According to DFT-LDA, arsenic trichloride (R-3, #148) (pressurized to 6 GPa) (remark: doubtful: it relaxed to a cell whose proportions differ from the given one's by over 8%; without LO-TO splitting) has a maximum zone-center phonon frequency (no LO-TO splitting) of 327 cm⁻¹.

According to hybrid DFT (HSE06), InSb4Te7 (P-3m1, #164) has an electronic DOS in a window of about ±0.4 eV centered on the Fermi energy of 0.203 states/eV per atom.